DFT results

Task: estimate the DFT (r2SCAN) result for the (010) surface of IrF4 (Fdd2) (16.7 Å film).
Answer: electron affinity χ 7.15 eV